DFT results

| Crystal | Symmetry | Theory | Result |
|---|---|---|---|
| monoclinic SrLuAgTe$_3$ | P2$_1$/m | r2SCAN+rVV10 | ρ$_{calc}$ 6.84 g/cm3; cohesion energy 4.24 eV per atom |
| orthorhombic AgCrVO$_4$ | Pmma | r2SCAN+U | ρ$_{calc}$ 5.54 g/cm3; decomposition energy (negative if stable) 71 meV per atom |
| monoclinic Ba$_4$PtIr$_2$O$_{12}$ | C2/m | r2SCAN meta-GGA | ρ$_{calc}$ 8.33 g/cm3; cohesion energy 5.08 eV per atom |
| Sc3MgPtP5 | P3m1 | r2SCAN+rVV10 | ρ$_{calc}$ 4.70 g/cm3; decomposition energy (negative if stable) 106 meV per atom; cohesion energy 5.08 eV per atom; density of states at the Fermi level 0.18 per eV per atom |
| hexagonal Hf$_2$Co$_3$Si | P6$_3$/mmc | r2SCAN meta-GGA | ρ$_{calc}$ 11.70 g/cm3; decomposition energy (negative if stable) 43 meV per atom; cohesion energy 5.80 eV per atom; density of states at the Fermi level 0.74 per eV per atom |
| monoclinic Li$_8$Mn$_3$Ge$_4$O$_{15}$ | Cm | r2SCAN+U | ρ$_{calc}$ 3.70 g/cm3; decomposition energy (negative if stable) 42 meV per atom |
| Cu2SnTaTe5 | P2/c | r2SCAN+rVV10 | ρ$_{calc}$ 6.84 g/cm3; decomposition energy (negative if stable) 49 meV per atom; cohesion energy 3.86 eV per atom; density of states at the Fermi level 0.20 per eV per atom |
| antifluorite Be$_2$Si | - | r2SCAN meta-GGA | ρ$_{calc}$ 2.08 g/cm3; cohesion energy 3.84 eV per atom; density of states at the Fermi level 0.121 per eV per atom |